Rb$_{2}$TeI$_{2}$Br$_{4}$ (I4/m, tetragonal)
functional: r²SCAN+rVV10
mean electron effective mass: 0.52 electron masses

FeTa$_{2}$F$_{12}$ (P$\bar{1}$, triclinic)
functional: r²SCAN+U+rVV10
mean electron effective mass: 12.00 electron masses

FeZr$_{6}$Cl$_{14}$ (Cmce, orthorhombic)
functional: r²SCAN+rVV10
mean electron effective mass: 24.00 electron masses

Ba$_{4}$U$_{3}$O$_{10}$ (C2, monoclinic)
functional: r²SCAN+U
mean electron effective mass: 2.30 electron masses